Calculations on MoSi2-type Au2Al (I4/mmm) (-0.5% biaxial strain in the (001) plane) with HSE06 yield a volume of 16 Å3/atom.
With DD-r2SCANH, we obtain for NaLaTe2 (R-3m) a calculated VBM–CBM gap of 2.4 eV.
Calculations on Ba$_2$PbS$_3$ (P$\bar{3}$m1, No. 164) with GGA-PBEsol yield an electron effective mass of 0.34 m_0.
With SCAN, we obtain for Cd$_2$Zn$_4$SeS$_5$ (P1, No. 1) (remark: doubtful: it includes the strain energy of another functional's geometry) an enthalpy of mixing ΔH$_{mix}$ from the Cc end members CdZn$_2$Se$_3$ and CdZn$_2$S$_3$ of 3.660 meV/atom.
With MS2, we obtain for Ga4AlP2As3 (R3m) (+3% biaxial strain in the (0001) plane) a calculated E$_g$ (direct) of 1.006 eV.
Calculations on Hf$_2$Ti$_4$CN$_3$ (C2, No. 5) with r2SCAN+SOC yield a volume of 13 Å3/atom.
Calculations on Ru2PtNi (Cmmm) (+1.6% biaxial strain in the (100) plane) with r²SCAN yield a largest Pt–ligand distance in the first coordination shell of 2.697 angstrom and a (100) out-of-plane strain of -1.462 %.
Calculations on In3AlAs4 (R3m) (+1.6% uniaxial strain along [11-20]) with HSE12s yield a calculated E$_g$ (direct) of 0.806 eV, a strain energy per atom of 1.901 meV/atom and an axial stress under uniaxial loading (tensile positive) of 1.407 GPa.
With MEAM (force field), we obtain for Si$_5$C (P$\bar{6}$m2, No. 187) (-3% uniaxial strain along [1-100]) (remark: without LO-TO splitting) an ω$_{max}$(Γ) of 856 cm^-1.
Calculations on WCu$_2$Ni (Pmmm, No. 47) with SOGGA yield a volume of 12 Å3/atom.
With HISS, we obtain for Zn$_3$TeN$_4$ (I$\bar{4}$2m, No. 121) an elastic tensor component C$_{13}$ of 132.2 GPa, an elastic tensor component C$_{33}$ of 227.9 GPa, an elastic tensor component C$_{44}$ of 117.8 GPa, a Poisson's ratio (Hill) of 0.287, a polycrystalline longitudinal sound velocity of 6.514 km s⁻¹ and a polycrystalline transverse sound velocity of 3.561 km s⁻¹.
With rVV10, we obtain for Al2Cl2I3Br (P1) a volume of 31 Å3/atom.